Calculated properties

Crystal, Space group, Case, Method, Remark, Result
Al1 Ru1, No. 221, "randomly distributed substitutional Mo on Al sites, 24% of Al sites, equivalent to 11.8 per 100 total lattice sites", PBEsol, -, typical nearest-neighbour Mo–Mo separation 3.10 Å; typical nearest-neighbor distance from Mo to Al 2.95 Å; typical nearest-neighbor distance from Mo to Ru 2.53 Å; typical nearest-neighbour Al–Al separation 2.96 Å; typical nearest-neighbor distance from Al to Ru 2.57 Å; typical nearest-neighbour Ru–Ru separation 2.98 Å
Al5Mo, R-3c, "randomly placed Mo atoms on Al sites, 6.2 per 100 lattice sites, or 8% of the Al sites", PBEsol, -, typical nearest-neighbour Mo–Mo separation 2.85 Å; typical nearest-neighbor distance from Mo to Al 2.67 Å; typical nearest-neighbour Al–Al separation 2.69 Å
MoSi2, I4/mmm, "randomly placed Mo atoms on Si sites, 3.2 per 100 lattice sites, or 5% of the Si sites", PBEsol, -, typical nearest-neighbour Mo–Mo separation 3.10 Å; typical nearest-neighbor distance from Mo to Si 2.58 Å; typical nearest-neighbour Si–Si separation 2.59 Å
N1 Ta2, No. 164, "randomly distributed substitutional Mo on Ta sites, 18% of Ta sites, equivalent to 12.1 per 100 total lattice sites", PBEsol, "a cell changed shape, which a film might not allow", typical nearest-neighbour Mo–Mo separation 2.93 Å; typical nearest-neighbor distance from Mo to N 2.15 Å; typical nearest-neighbor distance from Mo to Ta 2.86 Å; typical nearest-neighbour N–N separation 2.96 Å; typical nearest-neighbor distance from N to Ta 2.14 Å; typical nearest-neighbour Ta–Ta separation 2.89 Å